Calculated properties

The (001) surface of stannite Cu2ZnGeS4 [I-42m] (ending in half a plane of Cu over 2 S, from the bulk band edges) was studied in DFT-HSE06, where its CBM depth below vacuum equals 3.66 eV.

Within DFT-r2SCAN, the (201) surface plane of cubic Ho2O3 (terminated by O over Ho, HoO2, 2 O and O) is found to have a surface energy of 2.01 J/m^2.

The (103) surface of V3Zn2 [I4/mmm] (ending in V over Zn, V and Zn) was studied in DFT-r2SCAN, where its surface relaxation Δz of the outer V atoms (relative to the slab center, outward positive) equals -0.33 angstrom.

Within r²SCAN with HSE06 band edges, a substitutional N impurity at the O site in monoclinic NbGaO4 [C2/m] (Wyckoff 4i, at 0.36 0 0.3 in direct coordinates) is found to have a 300 K emission peak width (FWHM) for capture of a CBM electron by the 0 charge state of 0.67 eV.